First-principles data

formula, space group, method, average volume per atom [Å³/atom]
VMnGa₂, P4/mmm, r2SCAN, 14